At the HSE06 level, interstitial carbon near the 4H-SiC(1-100)/SiO₂ interface (5.7 Å into the amorphous SiO2 from interface 1, bonded to 1 O + 1 Si at charge +2, bonded to 1 O + 2 Si at charge -2) (remark: one site in one model; one charge is only metastable; includes a wider rearrangement of the stack; this method missed its lab check; includes rebonding) shows a vertical level above valence band of 4H-SiC (charge -1 to 0) of 1.44 eV, a relaxation energy after the vertical transition (charge -1 to 0) of 2.05 eV and a mass-weighted displacement ΔQ between the charge states (0/-1) of 6.5 amu^½ Å.